Computed values

## BaMnBiF(103) (#129), top layer Ba, then MnBiF, from the bulk band edges
hybrid DFT (HSE06) results
electron affinity: 2.24 eV

## c-zirconium(IV) nitride (#220), Sc substituting for Zr, reservoirs: phases into which the host would decompose
r2SCAN with HSE06 band edges results
charge-state 0 formation energy (E$_{F}$ at the VB maximum): 1.61 eV
charge-state -1 formation energy (E$_{F}$ at the VB maximum): 1.62 eV